Simulation summary

WC gives a neutral O vacancy in LaNbO4 (space group I41/a) (24-atom cell, from the pure elements) a formation enthalpy of 6.27 eV.
MACE-MPA-0 (machine-learned potential) gives a neutral antimony vacancy defect (next to 2 Al and 2 Ga) in ordered In0.25Ga0.5Al0.25Sb (space group Pmm2, No. 25) (32-atom simulation cell, with respect to the elemental phases) (remark: doubtful) a formation enthalpy of 2.73 eV.
MACE-MPA-0 (machine-learned potential) predicts that a neutral Li interstitial in MgO (space group Fm-3m) (54-atom cell, O-rich) has a formation enthalpy of 2.80 eV.
DFT-PBE gives a neutral titanium vacancy defect (next to 10 Al and 2 Ti) in Ti4PtAl7 (space group Pmmm, No. 47) (24-atom simulation cell, with respect to the elemental phases) a formation enthalpy of 2.01 eV.
DFT (LDA) gives a neutral Hg-on-Te antisite (next to 6 Hg) in Hg2Sb2Te5 (space group P-3m1) (36-atom cell, from the pure elements) (remark: doubtful: it includes the strain energy of another functional's geometry) a formation enthalpy of 0.36 eV.
MACE-MPA-0 (machine-learned potential) predicts that a neutral zinc vacancy defect (site 2 of 2) in ordered Mg0.25Zn0.75O (space group I-42m, No. 121) (32-atom simulation cell, with respect to the elemental phases) has a formation enthalpy of 4.50 eV.
SevenNet-0 (machine-learned potential) predicts that a neutral sulfur vacancy defect (next to 1 Cd and 3 Hg) in ordered Cd0.5Hg0.5S (space group Cm, No. 8) (in-plane strain: -2.4% biaxial, plane: (10-10), cell size: 32 atoms, μ_i = μ_i(pure element)) has a formation enthalpy of 0.94 eV.
PET-OMat-S (machine-learned potential) gives a neutral niobium vacancy defect in Nb3Rh (space group Pm-3n, No. 223) (32-atom cell, Rh-rich growth conditions) a formation enthalpy of 2.49 eV.
DFT-PBEsol predicts that neutral interstitial sulfur in Sn6S3SeTe2 (space group P-1, No. 2) (24-atom simulation cell, with respect to the elemental phases) has a formation enthalpy of 1.62 eV.
DFT-PBEsol gives the neutral oxygen interstitial in Ga2AlN2P (space group P3m1, No. 156) (36-atom simulation cell, with respect to the elemental phases) a formation enthalpy of -1.49 eV.
PBE+D3(BJ) gives a neutral O interstitial in GaAl3As4 (space group Pm) (32-atom cell, from the pure elements) (remark: doubtful: it includes the strain energy of another functional's geometry) a formation enthalpy of -1.73 eV.
DFT (r2SCAN) gives a neutral vanadium vacancy defect in NbVC (space group P3m1, No. 156) (27-atom simulation cell, with respect to the elemental phases) a formation enthalpy of 4.56 eV.
DFT-PBEsol gives a neutral nitrogen vacancy defect (site 6 of 8) in GeSi2N4 (space group Pm, No. 6) (28-atom simulation cell, with respect to the elemental phases) (remark: doubtful) a formation enthalpy of 5.65 eV.
SevenNet-0 (machine-learned potential) gives a neutral O vacancy (4-fold site) in Hf3TiO8 (space group I-42m) (24-atom cell, from the pure elements) a formation enthalpy of 5.97 eV.
AM05 predicts that neutral antisite germanium on the silicon sublattice (6-fold site) in ordered Ge0.5Si2.5N4 (space group R-3m, No. 166) (28-atom simulation cell, with respect to the elemental phases) (remark: doubtful: it includes the strain energy of another functional's geometry) has a formation enthalpy of 3.05 eV.
PET-MAD-S 1.6 (machine-learned potential) predicts that a neutral copper vacancy defect (site 1 of 3) in AuCuSn2 (space group R3, No. 146) (24-atom simulation cell, with respect to the elemental phases) has a formation enthalpy of 0.26 eV.
DFT-PBEsol predicts that a neutral chlorine vacancy defect (next to 1 Cd and 2 Mg) in a sheet of ordered Mg0.5Cd0.5Cl2 (24-atom simulation cell, with respect to the elemental phases) has a formation enthalpy of 3.64 eV.
PBE+D3(BJ) gives a neutral indium vacancy defect in ordered In0.25Ga0.75Se (space group P21/m, No. 11) (32-atom simulation cell, with respect to the elemental phases) a formation enthalpy of 2.22 eV.
MACE-MPA-0 (machine-learned potential) predicts that a neutral P vacancy in LaFe4P12 (space group Im-3) (34-atom cell, from the pure elements) has a formation enthalpy of 2.86 eV.
SevenNet-0 (machine-learned potential) gives a neutral Na-on-K antisite in KNaSb2O6 (space group R3) (40-atom cell, from the pure elements) a formation enthalpy of 0.12 eV.
DFT (LDA) predicts that a neutral gallium vacancy defect in ordered Ga0.5Al0.5P (space group P-4m2, No. 115) (32-atom simulation cell, with respect to the elemental phases) has a formation enthalpy of 4.45 eV.
DFT (LDA) predicts that a neutral Si vacancy in orthorhombic MgSiN2 (space group Pna21) (32-atom cell, from the pure elements) (remark: doubtful: it includes the strain energy of another functional's geometry) has a formation enthalpy of 12.53 eV.
MACE-MPA-0 (machine-learned potential) predicts that a neutral oxygen vacancy defect (site 2 of 4) in ordered Hf0.25Zr0.75O2 (space group P-4m2, No. 115) (48-atom simulation cell, with respect to the elemental phases) has a formation enthalpy of 4.82 eV.
MACE-MPA-0 (machine-learned potential) predicts that neutral interstitial tin in ordered Zr0.5Ti0.5SnS4 (space group C2/m, No. 12) (24-atom simulation cell, with respect to the elemental phases) has a formation enthalpy of -0.48 eV.
PBE+D3(BJ) gives a neutral arsenic vacancy defect (next to 4 Al) in GaAl2PAs2 (space group P3m1, No. 156) (24-atom simulation cell, with respect to the elemental phases) (remark: doubtful: it includes the strain energy of another functional's geometry) a formation enthalpy of 3.88 eV.
PW91 gives neutral antisite indium on the zinc sublattice in a sheet of ZnIn2S4 (ZIS) (28-atom simulation cell, with respect to the elemental phases) a formation enthalpy of -0.60 eV.
RPBE gives a neutral Te vacancy (site 2 of 2) in a sheet of MoTe2 (36-atom cell, Te-rich) (remark: doubtful: it includes the strain energy of another functional's geometry) a formation enthalpy of 1.51 eV.
MACE-MPA-0 (machine-learned potential) gives a neutral zinc vacancy defect in Zr4ZnGeC2 (space group P-6m2, No. 187) (32-atom simulation cell, with respect to the elemental phases) a formation enthalpy of 1.51 eV.
DFT (r2SCAN) predicts that a neutral nickel vacancy defect in CoNiSi4 (space group R-3m, No. 166) (24-atom simulation cell, with respect to the elemental phases) has a formation enthalpy of 2.98 eV.
DFT-PBEsol predicts that a neutral silicon vacancy defect in fluorite-type cobalt disilicide (24-atom cell, Si-rich growth conditions) has a formation enthalpy of 2.86 eV.
SevenNet-l3i5 (machine-learned potential) predicts that a neutral carbon vacancy defect in Ge3C (space group P2/m, No. 10) (32-atom cell, Ge-rich growth conditions) (remark: doubtful: it relaxed to a cell whose proportions differ from the given one's by over 8%) has a formation enthalpy of 0.28 eV.
DFT-PBEsol predicts that a neutral titanium vacancy defect in Sr2TiMnO6 (space group Fm-3m, No. 225) (40-atom simulation cell, with respect to the elemental phases) (remark: not the ground state) has a formation enthalpy of 12.25 eV.